At the DFT (PBE) level, the (110) surface of monoclinic Cr3Se4 (C2/m) (7.0 Å film) shows a surface energy of 0.5 J/m2.
According to DFT (PBE), a (1 0 0)-oriented NiPdSi2 surface (Pmn21) (8.5 Å film) (remark: doubtful: it includes the strain energy of another functional's geometry) has a surface energy of 1.7 J/m2.
According to DFT (PBE), a (0 0 1)-oriented Ni4W surface (I4/m) (7.1 Å film) has a surface energy of 2.7 J/m2.
According to DFT (PBEsol), a (11-20)-oriented GaBN2 surface (P3m1) (8.6 Å film) has a surface energy of 0.6 J/m2.
At the DFT (PBEsol) level, the (010) surface of FeB-type TiSi (Pnma) (9.1 Å film) (remark: doubtful: it includes the strain energy of another functional's geometry) shows a surface energy of 2.2 J/m2.
According to SevenNet-l3i5 (machine-learned potential), a (0 1 0)-oriented Ni3Te2 surface (P21/m) (7.5 Å film) has a surface energy of 0.5 J/m2.
According to DFT (PBE), a (0 0 1)-oriented FeCo surface (Imma) (15.9 Å film) (remark: doubtful: it includes the strain energy of another functional's geometry) has a surface energy of 2.2 J/m2.
According to DFT (PBE), a (0 1 0)-oriented SnGe2N4 surface (P21/m) (6.4 Å film) has a surface energy of 1.6 J/m2.
According to DFT (PBEsol), a (0 1 0)-oriented Ge4Si3C surface (Cm) (9.4 Å film) has a surface energy of 0.9 J/m2.
According to DFT (PBE), a (0 1 0)-oriented Pt2GeSi surface (Pmc21) (12.2 Å film) has a surface energy of 1.6 J/m2.
According to revPBE+D3, a (0 1 0)-oriented GeSiO4 surface (P21/c) (4.4 Å film) (remark: doubtful: it includes the strain energy of another functional's geometry) has a surface energy of 1.2 J/m2.
At the DFT (PBE) level, the (110) surface of ZrSnS4 (Imma) (7.6 Å film) shows a surface energy of 0.3 J/m2.
According to rigid-ion Morse (force field), a (0 0 1)-oriented orthorhombic strontium stannate surface (Pnma) (5.8 Å film) has a surface energy of 1.6 J/m2.
According to DFT (PBE), a (1 0 0)-oriented MnP-type ruthenium monophosphide surface (8.2 Å film) (remark: doubtful: it includes the strain energy of another functional's geometry) has a surface energy of 2.3 J/m2.
At the DFT (PBEsol) level, a (11-20)-oriented cadmium hafnate surface (R3c) (5.5 Å film) shows a surface energy of 1.2 J/m2.
According to DFT (PBE), a (1 1 0)-oriented Mo2W3 surface (C2/m) (8.4 Å film) (remark: doubtful: it includes the strain energy of another functional's geometry) has a surface energy of 3.2 J/m2.